First-principles data

hexagonal Al3Au2PdZr3 [P-62m]
functional: DFT (r2SCAN)
electronic DOS at the Fermi energy: 0.31 per eV per atom

cubic BiAg2 [Fd-3m]
functional: DFT (r2SCAN)
wavelength of the reflectance dip: 410 nm
reflectance R(λ_dip): 58 %

monoclinic Sr2LiAtO6 [C2/m]
functional: DFT (r2SCAN)
effective hole mass parallel to b: 1.4 m0
hole effective mass along [001]: 2.5 m0
hole effective mass perpendicular to the bc plane: 5.6 m0

tetragonal TiCs2I2Cl4 [I4/mmm]
functional: r2SCAN+rVV10
occupation n_5p per Cs atom: 6.0
occupied Cs 5p band center relative to the valence band maximum: -7.00 eV
occupation n_3d per Ti atom: 2.5
occupation n_5p per I atom: 5.4
occupied I 5p band center relative to the valence band maximum: -0.92 eV
occupation n_3p per Cl atom: 5.5

orthorhombic YbNaSiO4 [Pnma]
functional: DFT (r2SCAN)
effective electron mass in the b direction: 21 m0

La2RuAg [P2/m]
functional: DFT (r2SCAN)
shortest La–Ru distance: 2.81 Å
shortest La–Ag distance: 3.35 Å

orthorhombic PdSrGe2 [Cmcm]
functional: DFT (r2SCAN)
Im ε_inter at ħω = 3 eV: 9.1
Im ε_inter at ħω = 5 eV: 7.3

monoclinic Au8Mg2Sc [C2/m]
functional: DFT (r2SCAN)
theoretical energy gap: 0.00 eV